PBEsol+D3 predicts that Au1 Ga1 Te2 (P1) (+0.5% (001) biaxial strain) has a calculated band gap of 0.40 eV.
PBEsol predicts that cadmium silicon phosphide chalcopyrite (-1% (100) biaxial strain) (remark: without LO-TO splitting) has a highest Γ-point phonon frequency of 483 1/cm.
HSEsol predicts that N1 Zr2 (P-3m1) has a mean atomic volume of 16.0 Å³ per atom.
HSE06 predicts that Ca1 F6 Te1 (Fm-3m) has a mean atomic volume of 20.4 Å³ per atom.
PBEsol gives Pd1 Ti5 (P4/mmm) an E_f of -0.19 eV per atom.
r2SCAN+D3(BJ) predicts that Mg1 Mo1 O6 Ra1 Sr1 (F-43m) (at the lattice parameters of BaSrMgMoO6) (remark: without LO-TO splitting) has a highest Γ-point phonon frequency of 817 1/cm.
r2SCAN+SOC predicts that O6 Sc2 Sn1 Sr1 (R3) (under an applied pressure of 4 GPa) has a mean atomic volume of 12.6 Å³ per atom.
HSE06 gives Ca2 Cu3 Ga1 (Cm) an electronic density of states near the Fermi level (within about 0.2 eV) of 0.430 states/eV per atom.
MS-B86bl gives Ga1 P1 Sr1 (P4/nmm) an E_f of -0.68 eV per atom.
rSCAN gives Cr1 Cu3 (Fm-3m) (remark: not the ground state; doubtful: it includes the strain energy of another functional's geometry) an E_f of 0.18 eV per atom.
DD-RSH-CAM predicts that Li2MgBr4 (Cmmm) has a calculated band gap of 7.29 eV.
LDA gives La1 Lu1 Nb2 O8 (I-4) (remark: doubtful: it includes the strain energy of another functional's geometry) an enthalpy of mixing ΔH_mix from the I41/a end members LaNbO4 and LuNbO4 of 21.32 meV atom⁻¹.